Crystal & System & Functional & Remark & Result \\
\hline
antiparallel bilayer of CdI2-type CaCl2 on InSe with its upper layer shifted 5/6 of the cell's long diagonal from AbbA AcB stacking & sites lettered from the bottom, anions in capitals, strained to a common lattice, AbbA BaC is at 1/3 & r²SCAN+rVV10 & not checked against measurements & relative stacking energy (AbbA BaC set to zero) 49.74 meV per unit cell; vertical distance between the nearest atomic planes of adjacent layers 3.536 Å; ΔV (top vacuum − bottom vacuum) 63.0 mV \\
4H-silicon carbide & Cl at the C position, hexagonal C site, spin moment 1 μB in charge state +2 and 0 μB in charge state +1 & HISS & the spin is unsure; such values missed their lab check & vertical luminescence energy for conduction-band electron capture, initial defect charge +2 0.67 eV; vertical optical transition energy for electron ionization at q = +1 1.62 eV; vertical luminescence energy for valence-band hole capture, initial defect charge +1 2.06 eV; vertical photoionization energy for hole emission from charge state +2 3.01 eV \\